DFT results

RPBE//r2SCAN+rVV10 gives the reaction O-Hf(C5H5)(NMe2)2* + MeOH → O-Hf(C5H5)(NMe2)(OMe)* + HNMe2 (co-reactant's ligand exchange; following O-H* + HfCp(NMe2)3 → O-Hf(C5H5)(NMe2)2* + HNMe2; the grafted Hf is bonded to one O of the surface) on OH-terminated α-cristobalite SiO<sub>2</sub>(101), 4.9 single SiOH/nm² (1.63 nm² cell) (remark: r2SCAN+rVV10 missed its lab check on barriers; a higher saddle may lie on the way; a lower path may exist; the saddle covers only part of the step) an activation barrier relative to the adsorbed state of 0.59 eV, a TS energy vs. separated reactants of 0.33 eV and a reverse barrier height with respect to the products in their adsorbed state of 0.25 eV.
RPBE//r2SCAN+rVV10 predicts that the reaction NH3(g) + CH3* → NH2* + CH4(g) (exchange with a surface group; the molecule's H atom bonds to the surface group's C atom, and the rest of the molecule stays on the surface) at a surface Ga atom on otherwise clean GaN(11-20) (a neighbouring N bears H, 1.14 nm² cell) (remark: not checked against measurements; the products lie above the transition state; the saddle covers only part of the step) has an activation barrier relative to the adsorbed state of 1.75 eV, a TS energy vs. separated reactants of 0.72 eV and an overall activation energy, largest rise from any state to a later one, with desorption included of 1.75 eV.
rev-vdW-DF2//r2SCAN+rVV10 predicts that the reaction Si-H* + Mo(MeCp)(CO)2(NO) → Si-Mo(CO)2(NO)* + MeCpH (Mo(MeCp)(CO)2(NO) = dicarbonyl(methylcyclopentadienyl)(nitrosyl)molybdenum) on H-passivated Si(100)-2×1 with each dimer atom bonded to one H (1.18 nm² cell) (remark: r2SCAN+rVV10 missed its lab check on barriers) has an activation energy from the adsorbed state of 2.03 eV and an apparent activation energy relative to the separated reactants of 1.50 eV.
r2SCAN+rVV10 predicts that the etch step (*F)3(*O)2(*OH)HfF → the surface without it + HfF4(g) (HfF4 leaving; once the site has reacted with 4 HF) on clean monoclinic HfO<sub>2</sub>(001) surface (1.06 nm² cell) (remark: not checked against measurements; it's only for a move to another site; the saddle may be that of another motion; the surface is metastable, as it has a lower form) has a barrier height of 1.96 eV, an energy barrier of the back reaction from the adsorbed products of 0.96 eV and an overall energy barrier, desorption included (largest energy rise from any state to any later state) of 3.83 eV.
ωB97M-V//r2SCAN+rVV10 predicts that the reaction Ge-H* + Hf(NMe2)4 → Ge-NMe2* + HfH(NMe2)3 (ligand's swap with surface hydrogen) on H-passivated Ge(100)-(2×1), each dimer atom bonded to one H (1.28 nm² cell) (remark: not checked against measurements; a lower path may exist) has an activation barrier relative to the adsorbed state of 0.91 eV, a TS energy vs. separated reactants of 0.12 eV, a reverse barrier height with respect to the products in their adsorbed state of 0.23 eV and an overall activation energy, largest rise from any state to a later one, with desorption included of 1.64 eV.
RPBE//r2SCAN+rVV10 predicts that the reaction AlMe3 → AlMe2* + Me* (dissociative adsorption) on clean (100) surface of TiN (1.16 nm² cell) (remark: r2SCAN+rVV10 missed its lab check on barriers; its electronic state is in doubt) has an activation barrier relative to the adsorbed state of 1.46 eV, a TS energy vs. separated reactants of 0.97 eV and a backward reaction barrier of 0.01 eV.
optB88-vdW//r2SCAN+rVV10 predicts that the reaction PH3 → PH2* + H* (with the H going to the surface's N or O, opening one of the surface's Si-N bonds) on amorphous Si<sub>2</sub>N<sub>2</sub>O surface model with NH<sub>2</sub>, OH and NH groups at respective areal densities of 1.7, 3.4 and 3.4 nm⁻² (1.18 nm² cell) (remark: r2SCAN+rVV10 missed its lab check on barriers; its edge-sharing tetrahedra may be unusually reactive; one patch of a glass that a learned potential made; the slab has a lower form) has an activation energy from the adsorbed state of 1.85 eV and an apparent activation energy relative to the separated reactants of 1.46 eV.
r2SCAN+rVV10 gives the ligand transfer F* + HI → I* + HF, which hands I to a top Zr atom (originally bonded to 6 F) on β-ZrF<sub>4</sub>(100) slab (1.54 nm² cell) (remark: this method missed its lab check on barriers; a lower path may exist) an activation barrier relative to the adsorbed state of 0.68 eV, an E<sub>TS</sub> relative to the separated reactants of 0.06 eV, an energy barrier of the back reaction from the adsorbed products of 0.24 eV and an overall energy barrier, desorption included (largest energy rise from any state to any later state) of 0.98 eV.
optB88-vdW//r2SCAN+rVV10 predicts that the reaction [C6H6N]* + Mo(C6H6)2 → [C6H6N]Mo(C6H6)* + C6H6 at a full inhibitor layer of aniline (bound by aniline + OH* → C6H6N* + H2O; 4.5 per nm²) on a-Al<sub>2</sub>O<sub>3</sub> with a surface OH coverage of 7.2 per nm² (1.11 nm² cell) (remark: not checked against measurements; a higher saddle may lie on the way; from a constrained structure, not a true saddle; one patch of a glass that a learned potential made; the slab has a lower form) has an activation energy from the adsorbed state of 5.43 eV.
rev-vdW-DF2//r2SCAN+rVV10 gives the reaction MoO2Cl2 → MoO2Cl* + Cl* (dissociative adsorption) on bare Ir(111) (1.02 nm² cell) (remark: r2SCAN+rVV10 missed its lab check on barriers; a higher saddle may lie on the way; the saddle covers only a later part of the step) an E<sub>a</sub> from the start of the path of 0.04 eV, a TS energy vs. separated reactants of -1.86 eV and a backward reaction barrier of 0.16 eV.
r2SCAN+rVV10 predicts that the reaction SiH4(g) → SiH3* + H* (dissociative adsorption) at the two atoms of one dimer (bare Si and bare Si) on clean Si0.25Ge0.75(001)-2×1, strained to the lattice of Si (−3.0%) (2.36 nm² cell) (remark: this method missed its lab check on barriers; one random arrangement of the alloy) has an activation barrier relative to the adsorbed state of 0.28 eV, a TS energy vs. separated reactants of -0.08 eV, a backward reaction barrier of 2.11 eV and an energetic span δE, max(E<sub>j</sub> − E<sub>i</sub>) with state j after state i of 0.28 eV.
r2SCAN+rVV10 predicts that the etch step HF(g) → F (on 3 Y) + H (on 1 O) (HF splitting its H-F bond, starting over Y and O) on fluorinated cubic bixbyite Y<sub>2</sub>O<sub>3</sub>(111) (bridging F: 3.1 nm⁻²) (1.94 nm² cell) (remark: not checked against measurements; no saddle was found) has a reaction barrier relative to the initial structure of the pathway of 0.00 eV.
ωB97M-V//r2SCAN+rVV10 predicts that the reaction AsH3(g) + Cl* → AsH2* + HCl(g) (exchange with a surface group; the two bonds swap partners) at a surface Ge atom next to Ge on Cl-terminated Si(001)-(2×1) (2.36 nm² cell) (remark: not checked against measurements) has an activation barrier relative to the adsorbed state of 0.87 eV, a TS energy vs. separated reactants of 0.72 eV and a reverse barrier height with respect to the products in their adsorbed state of 0.65 eV.
rev-vdW-DF2//r2SCAN+rVV10 gives the reaction CH3* + H* → CH2* + H2(g) (elimination from an adsorbed fragment; the group's H leaves with the other site's H) at two neighbouring top atoms (C-CH3 and C-H) on otherwise H-covered 4H-SiC(000-1) (0.98 nm² cell) (remark: not checked against measurements) an activation energy E<sub>a</sub> of 3.98 eV and a back-reaction barrier from the surface-bound products of 0.08 eV.
ωB97M-V//r2SCAN+rVV10 gives the reaction AlCl3(g) + H* → AlCl2* + HCl(g) (exchange with a surface group; the molecule's Cl atom bonds to the surface group's H atom, and the rest of the molecule stays on the surface) at a surface N adatom on H-covered AlN(0001)-(2×2) surface with N adatoms (1.00 nm² cell) (remark: not checked against measurements; no saddle was found) an activation barrier relative to the adsorbed state of 2.09 eV.
r2SCAN on r2SCAN+rVV10 geometries gives the reaction Si-O + H2O → Si-OH + H-O of one molecule with one Si-O bond in Al<sub>2</sub>SiO<sub>5</sub> with an amorphous structure (at one 1.57 Å bond picked for a low transition state, with the attacked Si bonded to 4 O, and the leaving O to 1 Si and 1 Al at an angle of 147° to the bond) (remark: barely checked against measurements; a learned potential made the glass; other bonds change too; probably about 0.2 eV too low, to judge by coupled cluster on molecules; the search is unsure in glasses with a metal; includes the molecule's move from another atom, where it may react more easily; the attacked bond doesn't fully break) a ΔE‡ relative to the molecule's lowest minimum beside the bond of 0.68 eV.
ωB97M-V//r2SCAN+rVV10 gives the reaction N-H* + AlMe3 → N-AlMe2* + CH4 (AlMe3 = trimethylaluminium) on amorphous Si<sub>3</sub>N<sub>4</sub> with 4.3 NH<sub>2</sub> and 4.3 NH per 100 Å² of surface (1.16 nm² cell) (remark: r2SCAN+rVV10 missed its lab check on barriers; its edge-sharing tetrahedra may be unusually reactive; one patch of a glass that a learned potential made; the slab has a lower form) an activation energy from the adsorbed state of 1.20 eV and an apparent activation energy relative to the separated reactants of -0.46 eV.
r2SCAN+rVV10 predicts that the reaction H* + H* → H2(g) (recombinative desorption) at neighbouring atoms of two dimers in one row (Si-H and Si-H) on otherwise clean Si(001)-2×1, with one Sn atom as the first atom's partner in its dimer (2.36 nm² cell) (remark: this method missed its lab check on barriers) has a forward activation energy of 2.07 eV and a reverse barrier height with respect to the products in their adsorbed state of 0.26 eV.
optB88-vdW//r2SCAN+rVV10 predicts that the reaction Mo(PhEt)2 → C16H19Mo* + H* (by C-H scission; Mo(PhEt)2 = bis(ethylbenzene)molybdenum) on Pt (111), bare (1.07 nm² cell) (remark: r2SCAN+rVV10 missed its lab check on barriers; crowded by its periodic images; the adsorbed molecule has a nearly broken bond) has an activation energy from the adsorbed state of 1.03 eV.
rev-vdW-DF2//r2SCAN+rVV10 predicts that the reaction C2H5O* + H2 → EtOH + H* at a full inhibitor layer of ethanol (bound by EtOH + OH* → C2H5O* + H2O; 5.6 per nm²) on Cu<sub>2</sub>O(100) with bridging OH at an areal density of 5.6/nm², standing in for copper's native oxide (1.43 nm² cell) (remark: r2SCAN+rVV10 missed its lab check on layers' densities and losses) has an activation energy from the adsorbed state of 1.20 eV, an apparent activation energy relative to the separated reactants of 1.16 eV and a ΔE<sub>r</sub> for non-interacting reactants going to non-interacting products of 0.25 eV.
HSE06-D3(BJ)//r2SCAN+rVV10 gives the ligand transfer O* + SOCl2 → O-SOCl* + Cl*, which hands Cl to a top Ti atom (originally bonded to 5 O) on pristine (101) facet of anatase TiO<sub>2</sub> (1.55 nm² cell) (remark: not checked against measurements) an activation barrier relative to the adsorbed state of 0.55 eV, an E<sub>TS</sub> relative to the separated reactants of -0.35 eV, a backward reaction barrier of 1.12 eV and a highest overall barrier between any state and a later state on the energy profile of 0.55 eV.
r2SCAN+rVV10 predicts that the reaction Sn (second layer) + Ge (top layer) → Sn (top layer) + Ge (second layer) (direct exchange between the top two layers; the two bonded atoms swap places directly, with no adatom or vacancy to help) on H-terminated Ge(001)-(2×1) (2.56 nm² cell) (remark: not checked against measurements) has a forward activation energy of 2.73 eV, a backward reaction barrier of 2.69 eV and an energetic span δE, max(E<sub>j</sub> − E<sub>i</sub>) with state j after state i of 2.73 eV.
r2SCAN+rVV10 predicts that the reaction CH3* + H* → CH4(g) (recombinative desorption) at two neighbouring top atoms (Ga-CH3 and Ga-H) on otherwise H-terminated GaN(0001) with one Sc atom substituted at the nearest equivalent top-layer site not bonded to the reaction site (H on three top atoms in four, 1.05 nm² cell) (remark: this method missed its lab check on barriers; the surface rearranged as it relaxed) has a forward activation energy of 3.59 eV and a reverse barrier height with respect to the products in their adsorbed state of 0.51 eV.
ωB97M-V//r2SCAN+rVV10 gives the reaction C3H9OSi* + H2O → C3H10OSi + OH* at a full inhibitor layer of (dimethylamino)trimethylsilane (bound by SiMe3(NMe2) + H* → SiC3H9* + C2H7N; 3.0 per nm²) on m-ZrO<sub>2</sub>(-111) hydroxylated with 4.5 bridging OH nm⁻² (1.33 nm² cell) (remark: r2SCAN+rVV10 missed its lab check on layers' densities and losses; a higher saddle may lie on the way) an activation energy from the adsorbed state of 1.04 eV and an apparent activation energy relative to the separated reactants of 0.12 eV.
RPBE//r2SCAN+rVV10 gives the reaction HfCp(NMe2)3 → Hf(C5H5)(NMe2)2* + NMe2* (HfCp(NMe2)3 = (cyclopentadienyl)tris(dimethylamido)hafnium) on Mo (110), bare (1.12 nm² cell) (remark: r2SCAN+rVV10 missed its lab check on barriers; crowded by its periodic images) an activation energy from the adsorbed state of 0.66 eV and an apparent activation energy relative to the separated reactants of 1.02 eV.
ωB97M-V//r2SCAN+rVV10 predicts that the reaction H* + H* → H2(g) (recombinative desorption) at the two atoms of one dimer (Ge-H and Ge-H) on Si<sub>0.75</sub>Ge<sub>0.25</sub>(001)-2×1 with H surface coverage, in-plane lattice constant fixed to that of Si (ε = −1.0%) (2.36 nm² cell) (remark: r2SCAN+rVV10 missed its lab check on barriers; one random arrangement of the alloy) has a forward activation energy of 2.56 eV and a reverse barrier height with respect to the products in their adsorbed state of 1.01 eV.
RPBE//r2SCAN+rVV10 gives the reaction WCl5 → WCl4* + Cl* (dissociative adsorption) on bare Ru(0001) (1.01 nm² cell) (remark: r2SCAN+rVV10 missed its lab check on barriers) an activation barrier relative to the adsorbed state of 0.14 eV and a TS energy vs. separated reactants of -2.31 eV.